Calculated properties

LAK on r²SCAN geometries gives an O atom (neighbours Zn at 2.05 Å (which has 4 O), In at 2.08 Å (5 O), In at 2.20 Å (5 O), In at 2.36 Å (6 O); 2.45 Å from the defect) at interstitial H (charge 0; as H on metal; nearest metals Zn at 1.7 Å, In at 2.1 Å, Zn at 2.6 Å, In at 2.8 Å and In at 3.0 Å) in amorphous oxide with a metal composition of In:Ga:Zn = 2:1:1 (remark: a learned potential made the glass; the structure isn't a minimum in HSE06; this form is never the stable one in HSE06) a s-channel spin population in the atom's projector augmented-wave sphere of 0.005 electrons and a p-orbital spin population in the atom's PAW sphere of 0.140 electrons. LAK on r²SCAN geometries gives an In atom (neighbours O at 2.08, 2.09, 2.23, 2.23 and 2.25 Å; nearest metal Zn at 3.08 Å; 2.18 Å from the defect) at an O vacancy (charge +1; the missing O was bonded to 1 In and 2 Ga; nearest metals Ga at 1.7 Å, In at 2.2 Å, Ga at 2.5 Å, Zn at 3.0 Å and Ga at 3.5 Å) in InGaZnO4 in a low-density amorphous state at 5.53 g/cm³ (remark: a learned potential made the glass; it may ionize in a larger cell; this form is never the stable one in HSE06) a s-channel spin population in the atom's projector augmented-wave sphere of 0.019 electrons, a p-orbital spin population in the atom's PAW sphere of 0.017 electrons and a d spin density integrated over the atom's PAW sphere of 0.009 electrons. LAK on r²SCAN geometries gives a Zn atom (neighbours O at 1.94, 1.98, 2.00 and 2.05 Å; H at 1.77 Å; nearest metal Zn at 2.71 Å; 1.77 Å from the defect) at interstitial H (charge 0; as H on metal; nearest metals Zn at 1.8 Å, Zn at 1.8 Å, Zn at 1.9 Å, Zn at 2.8 Å and In at 3.2 Å) in a-InZnO (In:Zn = 1:2) (remark: a learned potential made the glass; this form is never the stable one in HSE06) a s-channel spin population in the atom's projector augmented-wave sphere of -0.007 electrons, a p-orbital spin population in the atom's PAW sphere of -0.004 electrons and a d spin density integrated over the atom's PAW sphere of 0.071 electrons. LAK on r²SCAN geometries gives an O atom (neighbours Ga at 1.85 Å (which has 4 O), Ga at 1.96 Å (4 O), Ga at 2.07 Å (5 O); 2.6 Å from the defect) at an O vacancy (charge +1; the missing O was bonded to 3 Ga; nearest metals Ga at 1.7 Å, Ga at 2.3 Å, Ga at 3.1 Å, Ga at 3.3 Å and Ga at 3.6 Å) in amorphous-phase Ga2O3 (remark: a learned potential made the glass; this form is never the stable one in HSE06) a s-channel spin population in the atom's projector augmented-wave sphere of 0.007 electrons and a p-orbital spin population in the atom's PAW sphere of 0.048 electrons. HSE06 on r²SCAN geometries predicts that an In atom (neighbours O at 2.07, 2.08, 2.10, 2.15 and 2.19 Å; nearest metal Ga at 2.86 Å; 2.41 Å from the defect) at an O vacancy (charge +1; the missing O was bonded to 1 In and 3 Zn; nearest metals Zn at 1.7 Å, Zn at 1.7 Å, Zn at 1.9 Å, In at 2.4 Å and Ga at 3.6 Å) in amorphous oxide with a metal composition of In:Ga:Zn = 1:1:4 (remark: a learned potential made the glass; this form is never the stable one in HSE06) has a s-channel spin population in the atom's projector augmented-wave sphere of -0.002 electrons, a p-orbital spin population in the atom's PAW sphere of -0.001 electrons and a d spin density integrated over the atom's PAW sphere of 0.002 electrons. HSE06 on r²SCAN geometries predicts that a Zn atom (neighbours O at 1.90, 1.94 and 1.96 Å; nearest metal Ga at 2.97 Å; 3.85 Å from the defect) at an O vacancy (charge +1; the missing O was bonded to 1 Ga and 3 Zn; nearest metals Ga at 2.0 Å, Zn at 2.1 Å, Zn at 2.3 Å, Zn at 2.4 Å and Zn at 3.5 Å) in a-GaZnO (Ga:Zn = 1:2) (remark: a learned potential made the glass; this form is never the stable one in HSE06) has a s-channel spin population in the atom's projector augmented-wave sphere of 0.004 electrons, a p-orbital spin population in the atom's PAW sphere of 0.002 electrons and a d spin density integrated over the atom's PAW sphere of 0.000 electrons. DFT (r2SCAN) predicts that a Ga atom (neighbours O at 1.84, 1.84, 1.86 and 1.89 Å; nearest metal Ga at 2.92 Å; 4.32 Å from the defect) at an O vacancy (charge +1; the missing O was bonded to 1 In and 2 Ga; nearest metals Ga at 1.8 Å, In at 2.0 Å, Ga at 2.5 Å, Ga at 3.4 Å and Ga at 3.5 Å) in a-InGaO (In:Ga = 1:5) (remark: a learned potential made the glass) has a s-channel spin population in the atom's projector augmented-wave sphere of 0.006 electrons, a p-orbital spin population in the atom's PAW sphere of 0.005 electrons and a d spin density integrated over the atom's PAW sphere of 0.000 electrons. DFT (r2SCAN) gives an O atom (neighbours Ga at 1.88 Å (which has 4 O), Ga at 2.09 Å (3 O), Zn at 2.12 Å (5 O), In at 2.16 Å (4 O); 2.49 Å from the defect) at an O vacancy (charge +1; the missing O was bonded to 1 In and 2 Ga; nearest metals Ga at 1.7 Å, In at 2.1 Å, Ga at 2.3 Å, Ga at 3.2 Å and Ga at 3.7 Å) in amorphous oxide with a metal composition of In:Ga:Zn = 2:3:1 (remark: a learned potential made the glass; this form is never the stable one in HSE06) a s-channel spin population in the atom's projector augmented-wave sphere of 0.007 electrons and a p-orbital spin population in the atom's PAW sphere of 0.038 electrons.